* MgIn2SeSTe2 (Pc): MACE-MPA-0+D3(BJ) (machine-learned potential) energy of formation -0.6 eV per atom
* Nb3WC2N2 (P3m1): r²SCAN (remark: doubtful: two programs disagree under PBEsol) extinction coefficient at 589 nm 1.815
* TiCoAl2 (P4/mmm): TPSS volume 14 Å³ per atom
* ordered Hf0.5Ti0.5S1.5Se0.5 (Pm), (100) in-plane biaxial strain of +0.5%: HSE06+D3 theoretical band gap 0.8 eV
* Zn2MoO5 (C2): HSE06+BSE binding energy of the lowest direct exciton 0.884 eV, energy of the lowest bright exciton 3.004 eV, refractive index at 589 nm with excitons 2.434
* Y2RuCo3 (R-3m): PBEsol theoretical band gap 0.0 eV
* Fe3Au5 (Cmmm): PBEsol volume 15 Å³ per atom
* Ta2PtAl3 (R-3m): MACE-MPA-0 (machine-learned potential) elastic constant C44 96.37 GPa, Poisson's ratio (Hill average) 0.293, longitudinal speed of sound in a polycrystal 5.477 km/s, transverse speed of sound in a polycrystal 2.961 km/s, elastic Debye temperature 394.9 K